Simulation summary

r²SCAN+rVV10 gives ZnIrBa2N in P4/mmm, No. 123 a density of states at the Fermi energy including spin-orbit interaction of 0.45 per eV per atom.